formula  space group  system  theory  result
double perovskite Ca2MgWO6(0 1 0) surface  -  film thickness 5.6 Å  r²SCAN  ionization potential 5.22 eV
Co(0001) surface  P6/mmm  film thickness 3.2 Å  PBEsol+SOC  net magnetic moment 1.73 μB per atom
Sr2CaMg3(1 1 0) surface  P4/mmm  film thickness 11.5 Å  PBEsol  work function 2.93 eV
Cd2HgSe2Te  Imm2  As-on-Te substitution, 1/5 substitution  HSE06  computed widest gap near the Fermi level 0.548 eV; computed gap between filled and empty levels 0.000 eV